Task: estimate the PET-OMAD-S (machine-learned potential) result for ZnInGaS4 (I-4) (cell parameters taken from ZnInGaSe4) (remark: without LO-TO splitting).
Answer: highest zone-center phonon frequency 309 cm⁻¹